padmaite (PdBiSe), neutral Hᵢ, 24-atom supercell, referenced to the pure elements by DFT-PBEsol → formation enthalpy 0.60 eV
6R-TaSe2 [R3m], Hf substituting for Ta (site 2 of 2), 25% Hf by r²SCAN+rVV10 → cell parameter a 3.523 Å, length of lattice vector c 38.05 Å, mean dopant–neighbour distance over the 6 closest atoms 2.650 Å, relative change in mean atomic volume 3.397 %
Ba₂AlSbO₆ [Fm-3m] by DFT-r2SCAN → cell parameter a 7.968 Å
rhombohedral perovskite lanthanum gallate, Y_La, substituted fraction x = 1/6 by DFT-PBEsol → cell parameter a 5.506 Å, length of lattice vector c 13.21 Å, mean dopant–neighbour distance over the 3 closest atoms 2.249 Å, relative change in mean atomic volume -1.059 %